At the DFT-r2SCAN level, S substituting for Se (site 4 of 4) in LaSe2 (Pma2) (1 in 16) shows a lattice constant a of 8.493 Å, a lattice constant b of 4.274 Å, a lattice constant c of 8.635 Å, a mean distance from the doped site to its 2 nearest neighbours of 2.703 Å and a change in volume per atom of -0.655 %. According to DFT-r2SCAN, B substituting for Ga (site 1 of 3) in In3Ga3As2Sb4 (Pmm2) (1 in 6) has a lattice constant a of 4.318 Å, a lattice constant b of 4.327 Å, a lattice constant c of 18.45 Å, a mean distance from the doped site to its 4 nearest neighbours of 2.360 Å and a change in volume per atom of -3.579 %. At the DFT-r2SCAN level, SrZn$_3$Sb$_3$ (R$\bar{3}$, #148) shows a lattice constant a of 7.569 Å and a lattice constant c of 23.77 Å. According to DFT-HSE06, Ag13AlGa12O26 (R-3) has a lattice constant a of 10.78 Å and a lattice constant c of 18.54 Å. According to DFT-r2SCAN, an As atom occupying a Se lattice site (As$_{Se}$) in Cu$_2$CdSnS$_2$Se$_2$ (C2, #5) (1 in every 8 substituted) has a lattice constant a of 12.56 Å, a lattice constant b of 5.685 Å, a lattice constant c of 5.708 Å, a mean distance from the doped site to its 4 nearest neighbours of 2.474 Å and a change in volume per atom of -0.162 %. According to DFT-PBEsol, a Ba atom occupying a La lattice site (Ba$_{La}$) in LaMnNP (P4/nmm, #129) (1 in every 8 substituted) has a lattice constant a of 3.778 Å, a lattice constant c of 8.236 Å, a mean distance from the doped site to its 5 nearest neighbours of 2.739 Å and a change in volume per atom of 1.370 %. According to DFT-r2SCAN, an Ag atom occupying a vanadium lattice site (Ag$_{V}$) in VRh (P4/mmm, #123) (1 in every 16 substituted) has a lattice constant a of 2.726 Å, a lattice constant c of 3.633 Å, a mean distance from the doped site to its 12 nearest neighbours of 2.728 Å and a change in volume per atom of 0.789 %. At the DFT-r2SCAN level, an Al atom occupying a Cd lattice site (Al$_{Cd}$) (3-fold site) in Cd$_3$Tl$_2$Sb$_3$ (P$\bar{1}$, #2) (1 in every 12 substituted) shows a lattice constant a of 4.981 Å, a lattice constant b of 9.045 Å, a lattice constant c of 11.89 Å, a mean distance from the doped site to its 3 nearest neighbours of 2.772 Å and a change in volume per atom of -0.592 %. According to DFT-r2SCAN, SrCuIn$_3$ (I4mm, #107) (remark: doubtful: the k-mesh, or the interpolation on it, may be too coarse) has a lattice constant a of 4.564 Å and a lattice constant c of 11.93 Å. At the DFT-r2SCAN level, N substituting for O in Ag2PdO2 (Immm) (25% N) shows a lattice constant a of 3.022 Å, a lattice constant b of 4.477 Å, a lattice constant c of 9.938 Å, a mean distance from the doped site to its 4 nearest neighbours of 2.087 Å and a change in volume per atom of -1.451 %. At the DFT-r2SCAN level, Co substituting for Rh (site 2 of 2) in Ru3Rh (P-6m2) (16.7% Co) shows a lattice constant a of 2.700 Å, a lattice constant c of 25.56 Å, a mean distance from the doped site to its 12 nearest neighbours of 2.622 Å and a change in volume per atom of -0.742 %. At the DFT-r2SCAN level, a Sc atom occupying a Zr lattice site (Sc$_{Zr}$) (site 2 of 3) in ordered Hf$_{0.5}$Zr$_{0.5}$C (P3m1, #156) (1 in every 9 substituted) shows a lattice constant a of 3.304 Å, a lattice constant c of 16.20 Å, a mean distance from the doped site to its 6 nearest neighbours of 2.362 Å and a change in volume per atom of -0.172 %.